We ran DFT-r2SCAN on Ca3Si2As4 [C2/c] and found that its electrons per atom (filled shells, Si 3p) is 2.5, its electrons per atom (filled shells, As 4s) is 1.7, its band centre from the valence band top (filled shells, As 4s) is -10.07 eV, its electrons per atom (filled shells, As 4p) is 4.4 and its band centre from the valence band top (filled shells, As 4p) is -1.95 eV.
We ran DFT-r2SCAN on Au5 Ir1 Mg6 [#65] and found that its interband ε2 (3 eV) is 6.5 and its interband ε2 (5 eV) is 2.9.
We ran r2SCAN shifted to the HSE06 gap on sodium yttrium sulfide [#166] and found that its refractive index at long wavelengths is 2.19, its electronic permittivity is 4.80, its refractive index at 589 nm is 2.29, its birefringence at long wavelengths is 0.102, its birefringence at 589 nm is 0.125 and its Abbe number is 16.
When CoZnGa [Pmmm] is calculated with DFT-r2SCAN, the mean Bader basin volume (Co) is 13.0 Å³, the mean Bader basin volume (Zn) is 15.2 Å³ and the mean Bader basin volume (Ga) is 15.8 Å³.
We ran DFT-r2SCAN on Co1 Ga1 Ir1 Sc1 [#216] and found that its electrons per atom (filled shells, Ga 4s) is 1.2, its band centre from the Fermi level (filled shells, Ga 4s) is -7.31 eV, its electrons per atom (filled shells, Ga 4p) is 2.5 and its band centre from the Fermi level (filled shells, Ga 4p) is -3.48 eV.
When Bi2 Mg2 Sr1 [#164] is calculated with HSE06 + SOC, the mean electron effective mass is 0.05 electron masses.
We ran DFT-r2SCAN on BaMnN2 [Cmce] and found that its formation energy is -0.8 eV per atom.
We ran DFT-r2SCAN on Au3 Ga1 La4 [#25] and found that its volume is 28 Å³ per atom.